DFT results

ZrMgH4 (#166), spin-orbit: if heavy by r2SCAN => ρ_el-ph (T = 300 K, lowest-resistivity direction) 12.55 micro-ohm cm, ratio of the resistivity along the least conductive direction to that along the most conductive 629.30, r2SCAN Ziman electron-phonon resistivity at 77 K, SOC-corrected where applicable 2.10 micro-ohm cm, temperature coefficient of the phonon-limited resistivity at 300 K (r2SCAN, with any spin-orbit correction) 0.434 % per K, Drude relaxation time at 300 K (r2SCAN, with any spin-orbit correction) 21.0 fs, unscreened free-carrier plasma energy (r2SCAN meta-GGA, any SOC correction included) 3.52 eV